Calculated properties

crystal, symmetry, case, method, remark, result
clean (0001) facet of Ru, -, "reaction C2F3O2* → C2F3O* + O* at a full inhibitor layer of CF3COOH (bound by CF3COOH → C2O2F3* + ½ H2; 6.3 per nm²), cell footprint 1.57 nm²", r2SCAN+rVV10, -, net Bader charge of the reacting Ru atom at the TS 0.25 e; net Bader charge of the reacting C atom at the TS 0.94 e; net Bader charge of the reacting O atom at the TS -0.86 e
amorphous In2O3, -, "In atom (with a share of the trapped electrons; neighbours O at 2.18, 2.19, 2.20 and 2.23 Å; nearest metal In at 2.86 Å; 1.82 Å from the defect) at an O vacancy (charge 0; the missing O was bonded to 3 In; nearest metals In at 1.8 Å, In at 1.8 Å, In at 2.5 Å, In at 3.4 Å and In at 3.7 Å)", r²SCAN, "such values missed their lab check, which had only other elements; a learned potential made the glass", C_Q(¹¹⁵In) 140 MHz; ηQ 0.71
an O vacancy holding one H in amorphous In-Ga-Zn oxide (In:Ga:Zn = 4:1:1), -, mean over sites, r²SCAN, "a learned potential made the glass; not checked against measurements; leaves out levels buried in the valence band, so may be too shallow; some of its traps are shallow in r2SCAN, and may ionise in a larger cell", "filled KS defect level vs. CBM, q = -1 -0.16 eV"
a Ge dangling bond (backed by three Ge) near the interface of GeO2 on Ge(001), -, "0.9 Å into the Ge from interface 1, total charge 0, reaction: Ge• + H2 → Ge-H + H", HISS, one path at one site in one model; not checked against measurements, forward reaction barrier 1.40 eV; energy of the transition state relative to the final state 0.07 eV; EFS − EIS 1.33 eV
clean (110) facet of W, -, "trichloro(cyclopentadienyl)hafnium adsorbed on a full inhibitor layer of acetic acid (bound by AcOH → C2H3O2* + ½ H2; 7.4 per nm²), cell footprint 1.48 nm²", r2SCAN+rVV10, -, "shortest hydrogen–oxygen distance, from the molecule to an inhibitor 2.20 Å; z(Hf, precursor) − z(top heavy atom, undisturbed layer) 4.0 Å; Bader net charge of the adsorbate -0.01 e"
gaseous TaF5(SMe2), -, name: (dimethyl sulfide)pentafluorotantalum, ωB97M-V//ωB97X-D3(BJ), -, S(3p) character of the hole left by vertical ionisation 74 %; H(1s) character of the hole left by vertical ionisation 10 %; F(2p) character of the hole left by vertical ionisation 6 %; RMS radius of the orbital vacated by vertical ionization 1.7 Å
V_OH defect (one H inside an O vacancy) in a-In-Ga-Zn-O with In:Ga:Zn = 2:1:1, -, "defect charge -1, H bridging two In at 1.77 and 2.30 Å, H to nearest O 2.49 Å", r²SCAN, a learned potential made the glass; this method's wavenumbers just missed their lab check, top harmonic frequency among the H vibrations 1546 cm-1; net Bader charge of H -0.42 e
tetragonal P42/nmc HfO₂ with Si substituting 6.25% of the cations, -, "εxx = εyy = -1% referred to the polar phase's (001) plane, this phase's own lowest-energy orientation, one SQS realization, Hf₃₀Si₂O₆₄", r2SCAN+rVV10, "not checked against measurements; the tetragonal cell is distorted, and is tetragonal only on average", shortest cell edge in the pseudocubic setting 4.938 Å; intermediate pseudocubic lattice parameter 5.070 Å; longest edge of the pseudocubic cell 5.217 Å
gas-phase dissociative electron attachment e⁻ + SiEtCl2 → SiEtCl + Cl⁻, -, -, PBE0-D3(BJ)//ωB97X-D3(BJ), not checked against measurements, 0 K thermochemical threshold energy 0.04 eV
Hf(HI)(NH)I₂* on Hf/N-terminated HfN(100), -, -, rev-vdW-DF2, the program warned about an electronic state, total net Bader charge summed over the adsorbate atoms -1.01 e; adsorption-induced work function change at a coverage of one adsorbate per 1.03 nm² 1.17 eV; highest harmonic wavenumber of the adsorbate 3426 cm-1
H₂_ads on platinum (111), -, -, detailed balance with unit sticking on r2SCAN+rVV10//rev-vdW-DF2, the same calculation in rev-vdW-DF2 missed its lab check on binding energies, common logarithm of the desorption rate coefficient k_des in s⁻¹ at 200 °C 11.4; common logarithm of the desorption rate coefficient k_des in s⁻¹ at 300 °C 11.4; common logarithm of the desorption rate coefficient k_des in s⁻¹ at 400 °C 11.3
"Cu₂O(100) model of the Cu native oxide, with 5.6 bridging OH sites per nm²", -, "reaction OH* + AcOH → OAc* + H2O (AcOH = acetic acid), supercell area 1.43 nm², p_gas = 10 Pa", transition-state theory on rev-vdW-DF2//r2SCAN+rVV10, this method missed its lab check on sticking probabilities, "Arrhenius activation energy at 250 °C, relative to the adsorbed state 0.44 eV; log10(k/s⁻¹) from the adsorbed state at 250 °C 8.3; log10 of the rate constant of the reverse reaction in s⁻¹ at 250 °C 11.6; log10 of the reactive sticking probability at 250 °C -2.3"
Σ29 (730)[001] symmetric tilt grain boundary in bcc Nb, -, -, PBEsol, the same calculation in r2SCAN missed its lab check; may depend on the cell's size, GBE (grain boundary energy) 1.342 J/m2
"hydroxylated wurtzite ZnO(0001), with 5.6 bridging OH per nm²", -, "reaction O-ZnEt* + O3 → O-Zn(OOOEt)* (oxidant's insertion; following O-H* + ZnEt2 → O-ZnEt* + C2H6; the grafted Zn is bonded to one O and one OH of the surface), 1.08 nm² cell", RPBE//r2SCAN+rVV10, not checked against measurements; one determinant describes ozone poorly; the polar slab has an unscreened field, transition-state energy relative to the separated reactants -0.37 eV; ΔE‡_rev 1.88 eV
the reaction cyclo[C(CH2CH3)(SiH3)CHCHCHCH]* → cyclo[C(CH2CH3)(SiH2)CHCHCHCH]* + H* on Si-terminated NiSi2(111), -, -, RPBE//rev-vdW-DF2, "the reactant is unbound in this method, so this means little", activation barrier relative to the adsorbed reactant 0.71 eV
the Σ37 (610)[001] symmetric tilt grain boundary in fcc Rh, -, -, r²SCAN, not checked against measurements, work of separation 3.96 J/m2
gas-phase reaction Ru(C4H6)(CO)3 → Ru(C4H6)(CO)2 + CO, -, C4H6: butadiene, CCSD(T)//PBE0-D3(BJ), -, bond dissociation enthalpy (BDE) at 298 K 163.7 kJ/mol
"process e⁻ + Si(NH₂)₂ → Si(NH₂)⁻ + NH₂ (DEA, gas phase)", -, -, PBE0-D3(BJ)//ωB97X-D3(BJ), not checked against measurements; a ground state's spin is unsure, 0 K thermochemical threshold energy 4.03 eV
pristine anatase TiO₂(101), -, "ordered monolayer of the thiol C12H10S (R-SH → RS* + H*, R = biphenyl-4-yl, H* on a surface anion)", BEEF-vdW on rev-vdW-DF2 geometries, "not checked against measurements; a small difference, which magnifies errors; at one density or more, protons moved, so the layer isn't quite the equation's product", differential reaction energy per molecule from 2.58 to 3.45 molecules/nm² (negative = favorable) -0.9 eV; differential reaction energy per molecule from 3.45 to 5.17 molecules/nm² (negative = favorable) 1.4 eV
6-layer stack of BN in Ab Bc Ca Ab Bc Ca stacking, -, "stacking written from the bottom layer up, anion sites capitalized", rev-vdW-DF2, not checked against measurements, "lattice const. (fixed to the 1L value) 2.509 Å; interlayer E_bind (per interface) 21.41 meV/Å^2; out-of-plane potential difference (top minus bottom, in vacuum) 699.8 mV; perpendicular 2D polarization P⊥ (positive from bottom to top) 6.196 pC/m"
cubic CoSi₂, Fm3̄m, "fluorite structure, uniaxial tension along [110], all other stress components relaxed", PBEsol, -, Cauchy stress at 1% tensile strain 2.16 GPa; Cauchy stress at 2.5% tensile strain 5.62 GPa; Cauchy stress at 5% tensile strain 11.6 GPa; Cauchy stress at 7.5% tensile strain 17.1 GPa; Cauchy stress at 10% tensile strain 22.1 GPa; Cauchy stress at 12.5% tensile strain 26.0 GPa
Al(C2H5)3 adsorbed on Al-terminated θ-CuAl2(001) precovered with 2.2 acac per nm², -, "1.83 nm² cell, acac: acetylacetonate", rev-vdW-DF2, "the surface itself rearranges; the layer rearranges into a higher form than its reference, and a lower one may exist; the layer has a lower arrangement that the search missed", max. Al-C bond length (adsorbate) 2.01 Å; max. C-C bond length (adsorbate) 1.54 Å
reaction Mo((CH3)3CN)2(N(CH3)2)2* → Mo(CH3C(CH2)(CH3)N)((CH3)3CN)(N(CH3)2)2* + H* on Mo(110) precovered with 9.1 NH per nm², -, 1.75 nm² of surface per periodic cell, harmonic transition-state theory on r2SCAN+rVV10//rev-vdW-DF2, "the same calculation in rev-vdW-DF2 missed its lab check on clean surfaces' barriers; the layer rearranges into a higher form than its reference, and a lower one may exist; getting through the layer probably has a higher barrier; may be too fast, as any rise to the separated fragments isn't counted", "log₁₀ of the reaction probability per gas-surface collision at 300 °C, without blocking by the layer -1.2"
"a-InGaZnO₄ (low density, 5.24 g/cc)", -, "Zn atom (bonded to 4 O at 1.88 to 2.17 Å), non-defective cell, melt-quench realization 7", HSE06 on r2SCAN geometries, such values missed their lab check; a learned potential made the glass, ⁶⁷Zn quadrupolar coupling constant C_Q -25.5 MHz